Simulation summary

According to r²SCAN on HSE06 geometries, interstitial Fe in wurtzite GaN [P63mc] (charge +2, spin 2, about Cs symmetry, nucleus: N with 4 Ga at 1.97 to 2.00 Å, 2.45 Å from the atom with the most spin, mean of 2 alike) has a quadrupole coupling eQVzz/h of ¹⁴N of -0.57 MHz and a net spin on the atom (in its Voronoi cell) of 0.053 electrons.
According to r²SCAN on HSE06 geometries, a Sn_Si center in sinoite (disilicon dinitride oxide) (charge -1, spin 1/2, about C1 symmetry, nucleus: N with 2 Si at 1.66 Å and 1 Sn at 2.07 Å, 2.07 Å from the atom with the most spin) (remark: this charge is never the stable one) has a quadrupole coupling eQVzz/h of ¹⁴N of -1.70 MHz and a net spin on the atom (in its Voronoi cell) of 0.159 electrons.